Computed values

## W2Mo3S2Se8 (space group Cm, monoclinic), isolated sheet, 1L nanosheet
r2SCAN+D3(BJ) results
electron affinity: 3.9 eV

## Sc2SbTe (space group P63/mmc, hexagonal)
PBEsol results
elastic constant C33: 113.7 GPa
elastic constant C44: 64.24 GPa
Poisson's ratio (Hill average): 0.260
longitudinal speed of sound in a polycrystal: 4.685 km/s
transverse speed of sound in a polycrystal: 2.669 km/s
elastic Debye temperature: 304.0 K

## Ag2WO4 (space group Pnnm)
r2SCAN results
calculated widest gap near the Fermi level: 1.849 eV
calculated gap between filled and empty levels: 1.849 eV
observed: Ag2WO4 (β): optical gap 2.93 eV (powder, UV-vis diffuse reflectance)

## Ti2GaC (space group R-3m, rhombohedral)
PET-MAD-S 1.6 (machine-learned potential) results
remark: without LO-TO splitting
highest zone-center phonon frequency: 627 cm⁻¹

## WSSe (space group Pnma, orthorhombic), Va_W^{×}, supercell of 24 atoms
r2SCAN+D3(BJ) results
mean outward shift of the defect site's first shell of neighbours: 0.018 Å
largest shift of a host atom: 0.501 Å

## Ba2CdP2(100) slab (space group Cmc21, orthorhombic), film 8.9 angstroms in thickness
optPBE-vdW results
ionization potential: 3.5 eV

## Ti6C5O (space group C2/m), (010) surface, 9.1 Å film
r2SCAN results
density of states within about 0.2 eV of the Fermi level: 0.443 states/eV per atom

## ScAg5O9 (space group P1), middle pair
HSE06 results
calculated widest gap near the Fermi level: 1.520 eV
calculated gap between filled and empty levels: 1.520 eV
interaction energy of the pair (negative for attraction): -0.082 eV

## TiMoNi2Al4 (space group Pmm2, orthorhombic)
PBEsol results
density of states within about 0.4 eV of the Fermi level: 0.663 states/eV per atom

## LaNi2GeSb (space group P4/nmm), (110) surface, 8.6 Å film
r2SCAN results
density of states within about 0.2 eV of the Fermi level: 0.654 states/eV per atom

## GaAlSe3 (space group C2/m), sheet, 1 layer
r2SCAN+D4 results
ionization potential: 6.5 eV

## MgCu9Sn2 (space group C2/m, monoclinic), Va_Cu^{×} (site 3 of 3), 36-atom cell, chemical potentials of the pure elements
HSE06 results
remark: doubtful: it includes the strain energy of another functional's geometry
formation energy: 0.8 eV

## CoCuSnBi(11-20) slab (space group P3m1, trigonal), film 6.1 angstroms in thickness
r2SCAN+rVV10 results
work function: 4.4 eV

## Fe3C-type Pt3Si, Sn_Si, 1 out of 8
AM05 results
remark: doubtful: it includes the strain energy of another functional's geometry
substitution energy: 1.5 eV

## ZrPdSn(100) slab (space group Pnma, orthorhombic), film 13.0 angstroms in thickness
PBEsol results
mean distance to the nearest neighbour: 2.724 Å
distance between the film's outermost nuclei: 12.06 Å
shortest distance between two atoms: 2.619 Å

## rubidium niobate (space group R3m, rhombohedral)
HSE06 results
calculated band gap: 4.2 eV

## Ag16SiGe (space group C2/m, monoclinic)
optB88-vdW results
remark: doubtful
density of states within about 0.4 eV of the Fermi level: 0.264 states/eV per atom

## InAl3P4 (space group R3m, rhombohedral)
r2SCAN results
lattice constant a: 3.947 Å
lattice constant c: 38.74 Å

## cesium tetrafluoroantimonate(III) (space group C2, monoclinic), (100) face, film 15.1 angstroms in thickness
LDA results
electron affinity: 2.8 eV

## Pt7Ag (space group Fm-3m, cubic)
r2SCAN+SOC results
density of states within about 0.4 eV of the Fermi level: 1.074 states/eV per atom

## ZrNiSi (space group P63mc, hexagonal)
PBEsol results
density of states within about 0.2 eV of the Fermi level: 0.262 states/eV per atom
shear modulus (Hill average): 97.83 GPa
Young's modulus (Hill average): 245.8 GPa
elastic constant C11: 300.1 GPa
elastic constant C12: 109.8 GPa
elastic constant C13: 115.9 GPa

## ZnTiO3 (space group Cmc21), (110) surface, 11.8 Å film
HISS results
ionization potential: 8.7 eV

## Pb5STe3Se (space group Imm2)
PBEsol results
formation energy: -0.4 eV per atom

## LaRuIn (space group P31m), neutral La-on-Ru antisite (next to 3 In and 6 La), 27-atom cell
r2SCAN+SOC results
density of states within about 0.4 eV of the Fermi level: 0.705 states/eV per atom